Computed values

LDA predicts that Ti3Cu2Ga [P4/mmm] (remark: doubtful: it includes the strain energy of another functional's geometry) has a formation enthalpy of -0.24 eV per atom. HSE gives NaLiMgCoF6 [R3] a formation enthalpy of -3.04 eV per atom. PET-OMat-S (machine-learned potential) predicts that Ta4WRu [P4/mmm] has a formation enthalpy of -0.22 eV per atom. r²SCAN gives Cu4Al3GaO8 [C2/m] a formation enthalpy of -2.13 eV per atom.